Relaxed structures from a DFT study of interstitial O near the interface of amorphous Al2O3 on amorphous In3GaZn2O8

They can include metastable forms and reference structures, such as a clean host or a free molecule. Learned potentials proposed many of the starting structures, and made any amorphous part.

A periodic cell (Al52Ga10In30O159Zn20, charge -1, net moment 1 μB), relaxed in r2SCAN:
271
Lattice="11 0 0 0 11 0 0 0 26.1985" pbc="T T T"
O 0.283 10.066 0.218
O 10.184 4.735 0.31
O 7.524 9.45 0.274
In 8.311 3.57 0.36
O 5.447 7.15 0.375
Zn 6.875 0.241 0.747
Zn 3.59 0.374 0.719
In 2.707 3.738 0.71
Ga 5.875 5.312 0.949
O 7.75 5.408 1.026
O 5.961 3.239 1.101
In 3.458 7.445 1.071
O 1.306 7.758 1.125
In 9.382 9.071 1.091
O 3.968 5.245 1.428
In 0.148 6.079 1.527
Zn 0.082 2.515 1.578
O 9.214 2.309 1.721
O 3.269 9.733 1.697
O 3.332 2.027 1.936
Zn 1.35 9.758 1.927
O 1.111 4.05 2.272
O 5.88 0.128 2.448
O 9.496 7.378 2.392
O 0.877 0.834 2.548
O 8.878 10.48 2.598
In 5.402 2.162 2.755
Zn 8.242 5.774 2.837
O 6.257 5.849 3.069
O 3.862 7.405 3.11
Zn 4.351 5.252 3.432
Ga 10.355 0.123 3.476
Ga 2.362 1.544 3.477
Zn 8.912 2.77 3.542
In 4.279 9.498 3.535
O 0.262 9.452 3.627
O 0.623 6.547 3.663
O 7.209 1.998 3.94
O 9.44 4.586 3.961
Ga 10.221 7.751 4.137
O 4.745 3.471 4.235
In 7.288 10.743 4.163
O 3.494 0.344 4.325
In 0.721 4.466 4.315
Zn 2.378 7.138 4.332
O 6.106 9.031 4.351
O 10.063 1.513 4.602
O 2.768 5.304 4.796
In 6.424 7.023 4.783
O 1.794 2.6 4.882
O 8.575 7.188 5.038
O 2.982 8.722 5.287
Zn 1.223 9.511 5.368
In 6.353 2.889 5.642
O 8.852 10.178 5.61
O 6.89 5.022 5.789
O 10.883 8.127 5.92
Zn 4.347 0.517 6.048
O 6.38 0.546 6.007
In 8.993 5.009 6.065
In 3.214 3.885 6.158
O 0.134 4.874 6.278
O 5.179 6.957 6.441
In 9.202 1.055 6.482
Zn 1.224 1.603 6.524
O 4.554 2.382 6.651
O 8.186 2.959 6.753
In 8.929 8.446 6.898
O 1.208 10.67 6.871
Zn 0.419 6.589 7.075
In 3.884 8.308 7.189
Zn 5.894 5.458 7.411
O 10.662 1.984 7.527
O 4.323 10.348 7.646
O 2.152 2.877 7.718
O 9.406 6.439 7.673
O 1.8 7.771 7.91
O 7.206 8.766 8.044
In 6.456 10.783 8.015
O 4.2 4.717 8.137
Ga 0.957 9.489 8.228
O 8.392 0.566 8.393
In 4.011 2.567 8.722
O 10.201 9.167 8.807
O 5.973 1.73 8.929
In 7.817 2.774 8.861
O 6.877 4.8 8.989
In 0.422 3.024 9.108
Zn 8.68 5.6 9.268
O 4.373 8.091 9.312
O 9.491 3.851 9.708
Zn 2.314 7.522 9.854
O 1.824 9.677 9.858
In 3.967 10.157 9.904
O 3.243 1.115 10.026
In 6.582 8.204 9.978
In 4.859 5.184 10.111
In 9.288 0.067 10.18
O 6.093 10.257 10.222
O 10.858 1.36 10.405
O 1.876 3.728 10.403
O 8.531 7.204 10.422
Ga 10.187 8.05 10.354
O 0.56 6.907 10.635
Zn 1.486 0.437 10.702
O 4.665 3.234 10.755
Zn 5.995 1.631 10.934
O 7.983 1.66 10.887
O 3.231 6.304 11.081
O 6.042 6.5 11.181
O 9.876 9.515 11.527
Ga 3.028 2.722 11.586
In 9.279 2.929 11.853
In 1.463 5.297 11.857
O 3.736 9.548 12.028
Zn 7.905 6.358 12.141
In 4.502 7.491 12.312
O 2.111 1.275 12.354
O 10.877 3.992 12.428
O 7.975 4.503 12.585
O 6.271 8.597 12.642
O 5.298 1.245 12.69
Zn 5.525 10.364 12.788
O 2.921 4.06 12.863
O 10.03 1.393 13.317
Ga 9.931 8.955 13.306
O 8.707 7.555 13.489
Ga 0.847 1.43 13.641
O 0.635 8.377 13.725
In 2.465 9.476 13.669
O 0.919 5.667 14.005
O 3.409 7.531 14.013
Ga 5.881 2.057 14.209
O 5.68 3.901 14.23
Al 10.979 4.218 14.156
Al 7.532 4.198 14.268
Zn 3.831 4.466 14.405
O 7.697 2.399 14.461
In 7.135 8.508 14.566
O 1.309 10.939 14.612
O 0.959 2.887 14.749
O 6.351 10.456 14.654
O 9.405 9.909 14.822
Al 0.76 7.087 14.944
O 9.454 4.487 15.016
In 9.142 1.069 15.223
O 7.279 5.684 15.335
O 3.067 9.382 15.731
O 10.21 7.243 15.842
O 5.232 1.565 15.927
O 4.04 5.762 15.918
Al 8.968 5.966 15.933
Al 3.636 7.629 15.868
O 5.618 7.661 15.914
O 1.92 6.89 16.219
Al 6.139 0.057 16.277
O 3.006 3.535 16.317
Al 9.762 8.943 16.312
Al 1.819 10.514 16.313
Al 5.766 5.832 16.377
Al 1.24 2.654 16.518
O 8.073 8.432 16.604
O 10.402 2.065 16.679
Al 2.374 5.214 16.741
O 7.824 0.372 16.779
O 2.048 1.147 16.896
Al 4.521 2.843 16.983
O 0.654 4.333 17.042
O 0.275 9.694 16.957
O 5.723 4.157 17.212
O 5.482 9.829 17.341
Al 9.773 3.581 17.371
O 8.88 5.158 17.505
Al 6.514 8.267 17.463
O 8.036 2.866 17.761
O 6.609 6.387 17.948
O 3.863 7.744 17.881
Al 7.265 4.434 18.081
O 2.553 10.242 18.19
Al 7.876 1.224 18.333
Al 4.077 9.422 18.324
O 4.164 2.006 18.471
O 2.549 5.334 18.501
Al 2.496 1.127 18.749
Al 0.839 9.603 18.704
O 1.411 2.601 18.82
O 6.427 0.617 19.137
Al 1.094 4.394 19.102
Al 2.786 6.979 19.065
O 10.163 3.498 19.16
O 1.356 7.988 19.22
O 6.807 8.552 19.205
O 9.294 0.882 19.339
O 10.151 9.086 19.288
O 0.001 5.761 19.42
O 0.76 0.24 19.53
Al 10.843 1.868 19.518
Al 7.179 6.847 19.664
O 7.515 4.668 19.833
Al 9.407 5.034 19.942
Al 10.642 7.432 19.911
Al 5.012 1.495 19.982
O 8.885 6.803 20.025
O 4.492 9.497 20.047
Al 9.419 10.353 20.242
Al 6.286 9.958 20.278
O 3.279 0.876 20.441
O 3.479 6.755 20.683
O 5.957 6.321 20.841
O 5.86 2.818 20.935
O 1.753 4.344 20.947
O 7.906 10.206 21.026
Al 6.187 4.576 21.228
O 0.347 1.936 21.268
Al 0.882 0.23 21.446
O 5.541 0.353 21.389
O 1.935 9.822 21.479
Al 3.7 10.37 21.477
O 9.842 4.625 21.614
O 0.099 7.421 21.627
Al 2.894 5.464 21.718
Al 4.907 7.495 21.72
O 10.329 10.447 21.726
O 6.151 8.769 21.931
Al 1.245 3.125 22.13
Al 6.488 1.652 22.249
O 4.311 4.534 22.273
Al 1.628 8.191 22.368
Al 0.075 5.771 22.543
O 3.547 8.492 22.546
O 8.124 2.284 22.619
Al 7.516 9.595 22.631
O 7.173 4.846 22.733
O 1.862 6.361 22.84
Al 8.79 4.077 22.933
O 2.646 2.391 22.971
O 3.899 10.938 23.287
O 0.927 0.414 23.411
O 0.587 4.106 23.4
Al 10.395 10.038 23.425
O 7.026 0.097 23.544
Al 4.074 3.285 23.486
O 5.041 6.759 23.499
O 8.927 8.919 23.466
O 5.498 2.231 23.645
O 9.746 5.907 23.736
Al 2.555 0.853 23.866
O 0.68 8.826 23.852
Al 6.407 5.78 24.051
Al 8.51 1.545 24.229
Al 4.078 8.107 24.177
Al 5.372 10.951 24.29
Al 9.156 7.381 24.395
O 9.289 3.307 24.515
O 9.771 0.334 24.582
O 7.433 7.104 24.734
O 5.357 9.212 24.784
Al 10.989 3.95 25.069
O 6.168 4.531 25.244
O 3.885 3.227 25.256
O 2.767 8.054 25.317
Al 0.454 0.628 25.379
O 2.271 0.562 25.541
Al 5.666 2.677 25.545
O 7.436 1.839 25.637
Al 0.946 8.419 25.602
Al 6.506 8.248 25.747
O 5.182 0.794 25.849
O 0.435 2.35 25.843
O 10.181 7.769 25.783
O 1.325 5.002 25.876

A periodic cell (Al52Ga10In30O159Zn20, charge -1, net moment 1 μB), relaxed in r2SCAN:
271
Lattice="11 0 0 0 11 0 0 0 26.1985" pbc="T T T"
O 7.54 9.452 0.242
O 0.328 10.086 0.198
In 8.282 3.656 0.305
O 10.202 4.753 0.285
O 5.552 7.198 0.637
Zn 6.923 0.249 0.748
Zn 3.62 0.387 0.731
In 2.753 3.771 0.697
O 5.944 3.287 1.123
O 7.784 5.455 1.149
In 3.489 7.461 1.083
O 1.33 7.774 1.147
In 9.39 9.093 1.075
Ga 5.921 5.382 1.24
Zn 0.069 2.581 1.54
O 3.966 5.272 1.492
In 0.153 6.1 1.512
O 9.2 2.392 1.688
O 3.279 9.752 1.705
O 3.337 2.05 1.93
Zn 1.36 9.772 1.923
O 1.122 4.088 2.266
O 5.89 0.14 2.44
O 9.519 7.42 2.393
O 0.872 0.873 2.523
O 8.879 10.516 2.57
In 5.404 2.176 2.752
Zn 8.299 5.81 2.938
O 3.853 7.421 3.145
O 6.234 5.768 3.172
Ga 10.361 0.159 3.441
Ga 2.357 1.568 3.462
Zn 8.898 2.778 3.513
Zn 4.274 5.248 3.501
In 4.275 9.508 3.544
O 0.265 9.487 3.627
O 0.614 6.56 3.677
O 7.201 2.013 3.947
O 9.453 4.57 4.011
Ga 10.228 7.785 4.133
In 7.284 10.752 4.151
O 3.474 0.355 4.322
O 4.707 3.454 4.256
In 0.706 4.478 4.318
Zn 2.356 7.163 4.34
O 6.104 9.034 4.356
O 10.043 1.518 4.594
O 2.741 5.326 4.846
In 6.406 7.035 4.816
O 1.777 2.611 4.876
O 8.568 7.175 5.004
O 2.965 8.744 5.303
Zn 1.212 9.543 5.367
In 6.335 2.901 5.643
O 8.829 10.171 5.606
O 6.889 5.032 5.822
O 10.869 8.145 5.922
Zn 4.333 0.524 6.042
O 6.365 0.547 5.999
In 8.993 4.983 6.097
In 3.191 3.872 6.169
O 0.14 4.87 6.304
In 9.182 1.052 6.469
Zn 1.195 1.609 6.508
O 5.152 6.952 6.458
O 4.545 2.382 6.664
O 8.166 2.952 6.758
In 8.915 8.443 6.887
O 1.185 10.681 6.883
Zn 0.413 6.595 7.065
In 3.862 8.315 7.193
Zn 5.87 5.451 7.426
O 10.635 2.001 7.509
O 4.311 10.353 7.649
O 2.139 2.855 7.722
O 9.39 6.445 7.672
O 1.784 7.773 7.913
O 7.186 8.758 8.026
In 6.444 10.781 8.002
O 4.181 4.709 8.153
Ga 0.941 9.488 8.228
O 8.38 0.558 8.384
In 4.002 2.561 8.725
O 10.185 9.167 8.809
O 5.961 1.719 8.934
In 7.803 2.766 8.861
O 6.863 4.792 9.002
In 0.409 3.024 9.092
Zn 8.663 5.598 9.265
O 4.356 8.092 9.316
O 9.48 3.85 9.701
Zn 2.305 7.518 9.852
O 1.814 9.675 9.857
In 3.959 10.158 9.901
O 3.232 1.114 10.033
In 6.568 8.197 9.958
In 4.851 5.171 10.121
In 9.276 0.059 10.171
O 6.087 10.247 10.217
Ga 10.175 8.045 10.349
O 10.843 1.359 10.391
O 1.862 3.72 10.397
O 8.518 7.204 10.418
O 0.55 6.905 10.637
Zn 1.468 0.433 10.688
O 4.656 3.224 10.764
Zn 5.987 1.621 10.934
O 7.974 1.653 10.881
O 3.22 6.298 11.082
O 6.03 6.503 11.177
O 9.868 9.512 11.524
Ga 3.012 2.706 11.575
In 9.27 2.929 11.835
In 1.453 5.289 11.848
O 3.729 9.547 12.024
Zn 7.891 6.356 12.134
O 2.095 1.259 12.345
In 4.492 7.494 12.301
O 10.863 3.995 12.421
O 7.958 4.497 12.565
O 6.26 8.592 12.649
O 5.295 1.233 12.691
Zn 5.519 10.356 12.792
O 2.898 4.042 12.855
O 10.009 1.383 13.298
Ga 9.918 8.949 13.297
O 8.699 7.547 13.485
Ga 0.824 1.419 13.619
O 0.622 8.367 13.72
In 2.448 9.471 13.651
O 0.922 5.65 14.018
O 3.393 7.528 14
Al 10.966 4.211 14.148
Ga 5.88 2.05 14.204
O 5.677 3.895 14.22
Al 7.53 4.199 14.253
Zn 3.836 4.469 14.37
O 7.691 2.4 14.464
In 7.128 8.501 14.563
O 1.289 10.931 14.596
O 0.928 2.866 14.738
O 6.34 10.447 14.667
O 9.394 9.905 14.812
Al 0.747 7.081 14.938
O 9.432 4.492 14.982
In 9.129 1.062 15.209
O 7.268 5.694 15.316
O 3.052 9.377 15.719
O 10.199 7.243 15.84
Al 3.626 7.625 15.848
O 5.229 1.561 15.922
O 4.03 5.755 15.889
Al 8.959 5.959 15.917
O 5.604 7.669 15.91
O 1.908 6.882 16.217
Al 6.13 0.052 16.288
O 2.992 3.516 16.282
Al 9.751 8.945 16.304
Al 1.807 10.509 16.287
Al 5.756 5.837 16.359
Al 1.215 2.635 16.502
O 8.064 8.446 16.602
O 10.377 2.052 16.679
Al 2.349 5.184 16.688
O 7.818 0.375 16.782
O 2.039 1.134 16.884
O 0.261 9.712 16.942
Al 4.518 2.854 16.954
O 0.624 4.313 17.01
O 5.721 4.165 17.192
Al 9.768 3.572 17.383
O 5.469 9.828 17.371
O 8.87 5.148 17.487
Al 6.515 8.261 17.464
O 8.026 2.868 17.8
O 6.603 6.398 17.926
O 3.836 7.735 17.851
Al 7.253 4.443 18.078
O 2.563 10.243 18.204
Al 7.894 1.218 18.336
Al 4.063 9.392 18.333
O 4.176 2.02 18.445
O 2.523 5.297 18.443
Al 2.508 1.128 18.722
Al 0.809 9.625 18.685
O 1.407 2.588 18.802
Al 2.683 6.959 18.945
O 6.441 0.594 19.136
Al 1.086 4.379 19.101
O 1.298 7.998 19.142
O 10.171 3.498 19.172
O 6.803 8.544 19.212
O 10.127 9.105 19.282
O 9.304 0.89 19.36
O 0.003 5.762 19.417
Al 10.859 1.864 19.541
O 0.77 0.229 19.551
Al 7.18 6.811 19.662
O 7.481 4.742 19.825
Al 10.634 7.443 19.901
Al 5.042 1.531 19.953
Al 9.406 5.046 19.951
O 8.89 6.815 20.021
O 4.493 9.349 20.114
Al 6.344 9.979 20.274
Al 9.442 10.365 20.27
O 3.317 0.872 20.392
O 3.376 6.789 20.552
O 5.865 6.383 20.79
O 5.882 2.822 20.923
O 1.778 4.339 20.917
O 7.931 10.216 21.057
O 0.394 1.93 21.276
Al 6.095 4.629 21.256
Al 4.79 7.761 21.279
O 5.524 0.34 21.351
Al 0.919 0.216 21.481
O 2.022 9.826 21.517
Al 3.749 10.462 21.482
O 9.83 4.626 21.618
O 0.129 7.432 21.606
Al 2.908 5.506 21.659
O 10.373 10.425 21.74
O 6.151 8.76 21.921
Al 1.296 3.13 22.127
O 4.335 4.569 22.181
Al 6.472 1.634 22.272
Al 1.663 8.173 22.38
Al 0.088 5.768 22.539
O 8.12 2.248 22.626
O 3.6 8.322 22.556
O 7.177 4.886 22.689
Al 7.507 9.568 22.65
O 1.871 6.34 22.816
Al 8.751 4.029 22.895
O 2.713 2.422 22.969
O 3.93 10.911 23.287
O 0.991 0.435 23.41
O 0.618 4.106 23.378
Al 10.399 10.008 23.438
O 6.973 0.063 23.53
Al 4.118 3.37 23.478
O 8.931 8.904 23.474
O 5.509 2.288 23.622
O 9.81 5.928 23.758
O 0.705 8.824 23.85
Al 2.619 0.885 23.87
O 4.977 6.462 24.023
Al 6.498 5.698 24.155
Al 4.112 7.926 24.189
Al 8.555 1.562 24.256
Al 5.373 10.835 24.339
Al 9.189 7.378 24.422
O 9.317 3.302 24.475
O 9.808 0.331 24.56
O 7.49 7.068 24.8
O 5.357 9.111 24.797
Al 10.998 3.968 25.04
O 3.985 3.356 25.25
O 6.554 4.334 25.225
O 2.783 8.055 25.33
Al 0.499 0.647 25.357
O 2.319 0.624 25.543
Al 5.734 2.682 25.532
Al 0.985 8.431 25.61
O 7.48 1.781 25.667
O 5.192 0.79 25.828
O 0.443 2.367 25.818
O 10.22 7.787 25.798
Al 6.519 8.19 25.794
O 1.35 5.008 25.854

A periodic cell (Al52Ga10In30O159Zn20, net moment 2 μB), relaxed in r2SCAN:
271
Lattice="11 0 0 0 11 0 0 0 26.1985" pbc="T T T"
O 0.358 10.14 0.191
O 10.066 4.789 0.327
O 7.538 9.438 0.25
In 8.259 3.608 0.419
O 5.565 7.114 0.55
In 2.663 3.716 0.618
Zn 6.887 0.219 0.739
Zn 3.587 0.396 0.717
Ga 5.811 5.239 0.995
In 3.515 7.46 1.044
O 5.833 3.147 1.089
O 1.367 7.803 1.14
In 9.416 9.152 1.061
O 3.909 5.229 1.418
Zn 0.059 2.586 1.533
In 0.176 6.124 1.47
O 7.559 5.151 1.637
O 9.21 2.297 1.717
O 3.292 9.76 1.684
O 3.296 2.043 1.916
Zn 1.375 9.789 1.924
O 1.113 4.104 2.226
O 9.578 7.439 2.337
O 5.887 0.053 2.449
O 0.865 0.884 2.531
O 8.881 10.489 2.603
In 5.373 2.075 2.751
Zn 8.409 5.948 3.085
O 3.895 7.468 3.097
O 5.834 6.129 3.184
Ga 10.365 0.167 3.443
Zn 4.185 5.08 3.426
Ga 2.348 1.582 3.471
Zn 8.894 2.759 3.532
In 4.316 9.555 3.517
O 0.288 9.5 3.629
O 0.658 6.572 3.653
O 7.197 1.972 3.928
O 9.508 4.518 4.048
Ga 10.283 7.814 4.095
O 4.743 3.398 4.204
In 7.301 10.744 4.188
O 3.507 0.388 4.307
In 0.713 4.486 4.297
Zn 2.418 7.144 4.33
O 6.074 9.077 4.48
O 10.031 1.492 4.624
O 2.76 5.295 4.812
O 8.575 7.114 4.829
O 1.767 2.626 4.88
In 6.41 7.092 4.951
O 2.966 8.743 5.275
Zn 1.217 9.537 5.386
In 6.319 2.885 5.623
O 8.819 10.148 5.643
O 6.904 5.044 5.768
O 10.847 8.133 5.902
O 6.371 0.582 6.024
Zn 4.331 0.552 6.051
In 9.03 4.894 6.123
In 3.112 3.924 6.263
O 0.208 4.877 6.312
In 9.178 1.034 6.501
Zn 1.151 1.628 6.502
O 5.08 6.897 6.499
O 4.513 2.425 6.647
O 8.13 2.945 6.761
In 8.95 8.451 6.93
O 1.107 10.696 6.884
Zn 0.421 6.604 7.055
In 3.847 8.332 7.193
Zn 5.861 5.393 7.409
O 10.592 2.111 7.471
O 9.358 6.419 7.624
O 4.296 10.366 7.641
O 2.12 2.81 7.759
O 1.774 7.793 7.9
O 7.153 8.72 7.964
In 6.442 10.768 8.005
O 4.149 4.695 8.157
Ga 0.928 9.503 8.244
O 8.383 0.542 8.413
In 4.001 2.531 8.729
O 10.174 9.128 8.794
O 5.954 1.705 8.943
In 7.79 2.757 8.873
O 6.843 4.779 8.986
In 0.387 3.012 9.122
Zn 8.646 5.591 9.255
O 4.338 8.095 9.308
O 9.454 3.85 9.717
Zn 2.287 7.527 9.855
In 6.549 8.164 9.91
O 1.809 9.667 9.863
In 3.966 10.151 9.918
O 3.239 1.098 10.05
In 4.814 5.173 10.123
In 9.232 0.068 10.235
O 6.109 10.212 10.188
O 10.841 1.322 10.358
O 1.845 3.724 10.409
O 8.503 7.196 10.397
Ga 10.161 8.037 10.357
O 0.536 6.897 10.63
Zn 1.471 0.424 10.701
O 4.639 3.225 10.763
O 7.95 1.671 10.903
Zn 5.962 1.642 10.951
O 3.203 6.306 11.084
O 6.013 6.503 11.159
O 9.854 9.502 11.528
Ga 2.995 2.716 11.586
In 9.227 2.956 11.872
In 1.437 5.295 11.86
O 3.728 9.548 12.031
Zn 7.866 6.38 12.136
In 4.484 7.491 12.309
O 2.079 1.269 12.35
O 10.847 3.994 12.431
O 7.932 4.522 12.583
O 5.29 1.225 12.702
O 6.247 8.578 12.673
Zn 5.512 10.347 12.823
O 2.894 4.055 12.859
O 9.993 1.377 13.293
Ga 9.912 8.949 13.31
O 8.693 7.55 13.487
Ga 0.807 1.42 13.625
O 0.616 8.366 13.721
In 2.441 9.471 13.658
O 0.912 5.651 14.025
O 3.383 7.528 14.007
Ga 5.874 2.052 14.213
O 5.666 3.896 14.237
Al 10.953 4.215 14.16
Al 7.515 4.21 14.272
Zn 3.826 4.472 14.381
O 7.688 2.407 14.458
In 7.123 8.494 14.58
O 1.279 10.931 14.598
O 0.912 2.866 14.746
O 6.34 10.444 14.678
O 9.388 9.907 14.822
Al 0.74 7.083 14.946
O 9.422 4.494 15
In 9.12 1.064 15.216
O 7.259 5.699 15.337
O 3.046 9.381 15.724
O 10.192 7.245 15.846
O 5.226 1.563 15.93
O 4.023 5.758 15.9
Al 8.952 5.962 15.937
Al 3.62 7.628 15.855
O 5.598 7.67 15.927
O 1.9 6.884 16.226
Al 6.124 0.053 16.296
O 2.982 3.517 16.289
Al 9.746 8.946 16.313
Al 1.798 10.511 16.29
Al 5.746 5.84 16.378
Al 1.206 2.636 16.509
O 8.06 8.443 16.616
O 10.367 2.054 16.692
Al 2.345 5.187 16.695
O 7.811 0.379 16.791
O 2.029 1.134 16.89
Al 4.511 2.856 16.96
O 0.616 4.313 17.029
O 0.256 9.71 16.951
O 5.712 4.167 17.21
Al 9.756 3.574 17.397
O 5.468 9.832 17.383
O 8.864 5.153 17.509
Al 6.51 8.263 17.476
O 8.018 2.872 17.812
O 6.596 6.397 17.948
O 3.831 7.74 17.853
Al 7.244 4.445 18.096
O 2.557 10.244 18.213
Al 7.887 1.22 18.344
Al 4.058 9.396 18.338
O 4.169 2.019 18.452
O 2.518 5.3 18.451
Al 2.502 1.127 18.724
Al 0.805 9.622 18.691
O 1.401 2.588 18.812
Al 2.682 6.963 18.946
Al 1.075 4.382 19.096
O 6.437 0.594 19.153
O 10.162 3.503 19.192
O 1.298 7.999 19.162
O 6.803 8.546 19.225
O 10.127 9.103 19.298
O 9.299 0.893 19.365
O 10.998 5.764 19.436
Al 10.852 1.865 19.541
O 0.761 0.228 19.558
Al 7.182 6.819 19.674
O 7.479 4.732 19.85
Al 10.634 7.445 19.919
Al 5.031 1.525 19.956
Al 9.402 5.053 19.965
O 8.887 6.819 20.042
O 4.497 9.348 20.12
Al 6.345 9.983 20.279
Al 9.443 10.37 20.276
O 3.311 0.862 20.397
O 3.398 6.791 20.544
O 5.888 6.383 20.822
O 5.878 2.81 20.936
O 1.765 4.348 20.922
O 7.931 10.226 21.066
O 0.384 1.933 21.281
Al 6.086 4.623 21.261
Al 4.805 7.763 21.279
O 5.512 0.331 21.367
Al 0.914 0.219 21.469
O 2.012 9.83 21.528
Al 3.742 10.446 21.486
Al 2.915 5.508 21.638
O 0.132 7.419 21.627
O 9.793 4.663 21.661
O 10.369 10.433 21.751
O 6.162 8.762 21.936
Al 1.304 3.123 22.122
O 4.336 4.565 22.156
Al 6.459 1.614 22.269
Al 1.666 8.176 22.385
O 3.61 8.342 22.545
O 8.131 2.176 22.59
Al 0.128 5.758 22.552
O 7.159 4.813 22.74
Al 7.526 9.567 22.653
Al 8.71 3.907 22.825
O 1.908 6.344 22.816
O 2.733 2.406 22.933
O 3.926 10.908 23.301
O 0.978 0.445 23.424
Al 4.12 3.371 23.446
O 0.63 4.09 23.377
O 6.971 0.058 23.548
O 8.953 8.91 23.489
Al 10.421 10.038 23.453
O 5.555 2.345 23.634
Al 2.613 0.892 23.86
O 10.011 5.94 23.909
O 0.718 8.836 23.854
O 5.017 6.462 23.964
Al 6.53 5.708 24.161
Al 4.128 7.909 24.163
Al 8.529 1.553 24.264
Al 5.37 10.784 24.332
Al 9.264 7.392 24.436
O 9.239 3.329 24.455
O 9.8 0.355 24.581
O 7.563 7.037 24.82
O 5.38 9.074 24.79
Al 10.867 4.123 24.997
O 3.97 3.369 25.215
O 2.805 8.056 25.308
Al 0.487 0.731 25.355
O 6.498 4.469 25.414
O 2.306 0.735 25.544
Al 5.689 2.626 25.532
Al 1.011 8.469 25.61
O 7.456 1.801 25.672
O 5.178 0.752 25.806
O 0.412 2.471 25.8
O 10.249 7.84 25.825
Al 6.549 8.165 25.779
O 1.266 5.086 25.858
